Simulation summary

C11H11NO6 (P-1) / r2SCAN+rVV10 shifted to the HSE06 gap / refractive index at 589 nm (nearly perpendicular to the bc plane): 1.57 / refractive index at 589 nm (at 36° from c): 1.84 / refractive index at 589 nm (at 49° from b): 1.92
Ni$_{2}$B (P$\bar{1}$, no. 2) / r2SCAN / interband ε2 (0.5 eV): 50 / interband ε2 (0.75 eV): 43 / interband ε2 (1 eV): 34 / interband ε2 (1.25 eV): 28 / interband ε2 (1.5 eV): 23 / interband ε2 (2 eV): 18
ScBaLiCl$_{6}$ (P$\bar{3}$1c, no. 163) / r2SCAN+rVV10 / volume: 27 Å³ per atom
Pt$_{5}$V (Cmmm, no. 65) / r2SCAN / calculated band gap with spin-orbit coupling: 0.00 eV
USCl9 (P212121) / r2SCAN+rVV10 / field gradient Vzz (S): -16.0 ×10²¹ V/m² / field gradient's asymmetry (S): 0.00 / quadrupole coupling size (S): 26.9 MHz / highest NQR line (S): 13.4 MHz
Zn$_{2}$Zr$_{3}$Mg (P4/mmm, no. 123) / r2SCAN / field gradient Vzz (Mg): 0.64 ×10²¹ V/m² / field gradient's asymmetry (Mg): 0.00 / quadrupole coupling size (Mg): 3.10 MHz / highest NQR line (Mg): 0.929 MHz / field gradient Vzz (Zn): -0.98 ×10²¹ V/m² / field gradient's asymmetry (Zn): 0.00
Al$_{2}$CrMoB$_{2}$ (Amm2, no. 38) / r2SCAN / volume: 11 Å³ per atom
AuCuCa$_{2}$ (Amm2, no. 38) / r2SCAN / energy of formation: -0.5 eV per atom